double perovskite Ba₂CoWO₆ was studied in r²SCAN+U, where its density ρ equals 7.59 g/cm³ and its E$_{compound}$ − E$_{competing}$ phases equals -44 meV atom⁻¹. Within r²SCAN, Sr$_3$ONF(001) surface (Pnma, #62) is found to have an ionization energy (IE) calculated with a semilocal XC functional of 2.71 eV and an electron affinity (semilocal DFT) of 0.47 eV. Within r²SCAN+rVV10, GeSi$_8$C$_9$ (P6$_3$cm, #185) is found to have a density ρ of 3.57 g/cm³, an E$_{compound}$ − E$_{competing}$ phases of 39 meV atom⁻¹ and an E$_{coh}$ per atom of 6.47 eV per atom. Within HSE, AlIrTa$_2$O$_8$ (P-42$_1$m, #113) is found to have a magnetic moment per atom of 0.00 μB/atom. AgAu$_3$Sc$_4$O$_8$ (R-3m, #166) was studied in HSE, where its magnetic moment per atom equals 0.00 μB/atom. Within r²SCAN, Ta$_{48}$MnSi$_{15}$ (P1, #1) is found to have a density ρ of 14.12 g/cm³, an E$_{compound}$ − E$_{competing}$ phases of 50 meV atom⁻¹ and an E$_{coh}$ per atom of 7.52 eV per atom. Ba4Ag2As2SeS (P-3m1) was studied in r²SCAN+rVV10, where its magnetic moment per atom equals 0.00 μB/atom. CsLaSi$_4$ (P-3m1, #164) was studied in r²SCAN, where its density ρ equals 4.13 g/cm³, its E$_{coh}$ per atom equals 4.21 eV per atom and its total DOS at the Fermi energy equals 0.198 per eV per atom.